At the r2SCAN with HSE06 band edges level, In on Ge's site in diamond-cubic Ge in Fd-3m (with the pure elements as reservoirs) (remark: an unsure finite-size correction; not checked against measurements) shows a formation energy with Fermi level in mid gap of 0.47 eV and a most stable charge with Fermi level in mid gap of -1 e.
According to r2SCAN with semicore states, an O atom (bonded to 2 In and 1 Ga at 1.83 to 2.11 Å) in amorphous In-Ga-Zn-O (In:Ga:Zn = 1:2:1) (defect-free, melt-quenched sample 1) (remark: such values missed their lab check; a learned potential made the glass) has a quadrupole coupling C_Q of ¹⁷O of 6.31 MHz.